Calculated properties

## CsBeVO4 (Pnma, orthorhombic)
DFT (r2SCAN) results
distance to the next valence band: 0.00 eV

## NaTmS2 (R-3m, rhombohedral)
DFT (r2SCAN) results
distance to the next valence band: 0.00 eV

## Na3LiI4 (Cmmm, orthorhombic)
r²SCAN+rVV10 results
distance to the next valence band: 0.00 eV

## defect chalcopyrite zinc thiogallate
DFT (r2SCAN) results
distance to the next valence band: 0.00 eV

## Pm2GaSbO7 (Imma, orthorhombic)
DFT (r2SCAN) results
distance to the next valence band: 0.08 eV

## CuScS2 (P2/m, monoclinic)
DFT (r2SCAN) results
distance to the next valence band: 0.01 eV

## NdBN2 (R-3c, rhombohedral)
DFT (r2SCAN) results
distance to the next valence band: 0.00 eV

## FrSeO2Cl (P2_1/m, monoclinic)
r²SCAN+rVV10 results
distance to the next valence band: 0.00 eV

## AcAg2BSe4 (I222, orthorhombic)
DFT (r2SCAN) results
distance to the next valence band: 1.78 eV

## Rb2S (Pnma)
r²SCAN+rVV10 results
distance to the next valence band: 0.02 eV

## Ba2ZrH8 (Pnma)
DFT (r2SCAN) results
distance to the next valence band: 0.00 eV

## Fr2TlTaO4 (Imm2, orthorhombic)
r²SCAN+rVV10 results
distance to the next valence band: 0.49 eV

## Rb2U2O7 (P21/c)
DFT (r2SCAN) results
distance to the next valence band: 0.07 eV

## Sm3DyO6 (R-3, rhombohedral)
DFT (r2SCAN) results
distance to the next valence band: 0.00 eV

## elpasolite-type (NH4)2NaInF6
DFT (r2SCAN) results
distance to the next valence band: 0.00 eV

## Ba3La2UN6 (C2/m)
DFT (r2SCAN) results
distance to the next valence band: 0.18 eV

## Fr2AgCl7 (I4/mmm, tetragonal)
r²SCAN+rVV10 results
distance to the next valence band: 0.00 eV

## La2SeS2 (Immm, orthorhombic)
r²SCAN+rVV10 results
distance to the next valence band: 0.12 eV

## K3LaCl6 (P2_1/c, monoclinic)
r²SCAN+rVV10 results
distance to the next valence band: 0.00 eV

## Y7CoCl12 (R-3)
r²SCAN+rVV10 results
distance to the next valence band: 0.00 eV

## sulvanite Cu3VS4
DFT (r2SCAN) results
distance to the next valence band: 0.00 eV

## FrLu3F10 (P3m1, trigonal)
DFT (r2SCAN) results
distance to the next valence band: 0.00 eV

## β-Zn3(PO4)2 (P21/c)
DFT (r2SCAN) results
distance to the next valence band: 0.00 eV

## orthorhombic perovskite magnesium titanate
DFT (r2SCAN) results
distance to the next valence band: 0.13 eV